Calculated properties

Crystal & Space group & Case & Functional & Cell volume per atom [Å3/atom] \\
\hline
AsSeCl & C2/m, no. 12 & external pressure of 3 GPa & rVV10 & 23.4 \\
KZn2BO3Cl2 & R32, no. 155 & - & SevenNet-l3i5+D3(BJ) (machine-learned potential) & 20.6 \\